gaseous GeMeI3⁻, doublet, anion of: triiodo(methyl)germane | ωB97X-D3(BJ) | minimum Hirshfeld atomic spin population ρ_s(I): 0.21 | highest Hirshfeld atomic spin density on any I atom: 0.22